Computed values

RPBE predicts that silver subfluoride (Ag2F) (space group P-3m1, trigonal) (uniaxially strained by +1% along [1-100]) has a mean density of states in a window of roughly ±0.2 eV centred on EF of 0.132 states/eV per atom, a Drude plasma energy ħω_p averaged over directions of 4.394 eV, a ⟨ρλ⟩ (orientational average) of 25.10 10⁻¹⁶ Ω m², a ΔE vs. the undeformed cell of 0.152 meV/atom and a uniaxial normal stress (compression negative) of 0.351 GPa.
optB88-vdW predicts that Pt5InP (space group P4/mmm) has a mean density of states in a window of roughly ±0.2 eV centred on EF of 0.199 states/eV per atom.